Simulation summary

bare Mo(110), MoO2Cl2 adsorbed on a full inhibitor layer of methanesulfonic acid (bound by MeSO3H → CH3SO3* + ½ H2; 5.9 per nm²), 1.54 nm² cell, gas at 10 Pa by transition-state theory on r2SCAN+rVV10 (remark: not checked against measurements; with estimated vibrations) => base-10 logarithm of the equilibrium fractional coverage of the intact adsorbate at 400 °C, without reactions -7.7
non-crystalline SiO2 with 4.1 surface OH groups per square nanometer, Mo(CO)6 adsorbed on a full inhibitor layer of acetic acid (bound by AcOH + OH* → C2H3O2* + H2O; 3.4 per nm²), 10 Pa gas pressure, 1.45 nm² cell by transition-state theory on ωB97M-V//r2SCAN+rVV10 (remark: not checked against measurements; one patch of a glass that a learned potential made; the slab has a lower form; with estimated vibrations) => base-10 logarithm of the equilibrium fractional coverage of the intact adsorbate at 250 °C, without reactions -6.1
NH2/NH-terminated amorphous Si3N4 (4.3 NH2/nm², 4.3 NH/nm²), HfCl4 adsorbed on a full inhibitor layer of HCOOH (bound by HCOOH + NH2* → CHO2* + NH3; 4.3 per nm²), less one molecule per cell,, 10 Pa gas pressure, 1.16 nm² cell by transition-state theory on rev-vdW-DF2//r2SCAN+rVV10 (remark: not checked against measurements; one patch of a glass that a learned potential made; the slab has a lower form; with estimated vibrations) => base-10 logarithm of the equilibrium fractional coverage of the intact adsorbate at 250 °C, without reactions -1.1
amorphous Al2O3 with 7.2 F per nm², tricarbonyl(trimethylenemethane)ruthenium adsorbed, 1.11 nm² cell, gas at 10 Pa by transition-state theory on optB88-vdW//r2SCAN+rVV10 (remark: not checked against measurements; one patch of a glass that a learned potential made; the slab has a lower form) => base-10 logarithm of the equilibrium fractional coverage of the intact adsorbate at 250 °C, without reactions -3.0
bare Ru(0001), trichloro(cyclopentadienyl)hafnium adsorbed, 1.01 nm² cell, gas at 10 Pa by transition-state theory on r2SCAN+rVV10 (remark: the adsorbed molecule has a nearly broken bond) => base-10 logarithm of the equilibrium fractional coverage of the intact adsorbate at 250 °C, without reactions 0.0
clean W(110), SiH2I2 adsorbed on a full inhibitor layer of (dimethylamino)trimethylsilane (bound by SiMe3(NMe2) → SiC5H14N* + ½ H2; 2.0 per nm²), less one molecule per cell,, 10 Pa gas pressure, 1.48 nm² cell by transition-state theory on optB88-vdW//r2SCAN+rVV10 (remark: not checked against measurements; with estimated vibrations) => base-10 logarithm of the equilibrium fractional coverage of the intact adsorbate at 400 °C, without reactions 0.0
clean (100) surface of TiN, bis(cyclopentadienyl)ruthenium adsorbed on a full inhibitor layer of ethanol (bound by EtOH → C2H5O* + ½ H2; 6.7 per nm²), 10 Pa gas pressure, 1.78 nm² cell by transition-state theory on rev-vdW-DF2//r2SCAN+rVV10 (remark: not checked against measurements; with estimated vibrations) => base-10 logarithm of the equilibrium fractional coverage of the intact adsorbate at 250 °C, without reactions -9.3
amorphous HfO2 with 6.7 OH per nm², bis(ethylcyclopentadienyl)ruthenium adsorbed on a full inhibitor layer of ethanol (bound by EtOH + OH* → C2H5O* + H2O; 5.9 per nm²), 1.19 nm² cell, gas at 10 Pa by transition-state theory on optB88-vdW//r2SCAN+rVV10 (remark: not checked against measurements; one patch of a glass that a learned potential made; with estimated vibrations) => base-10 logarithm of the equilibrium fractional coverage of the intact adsorbate at 250 °C, without reactions -4.9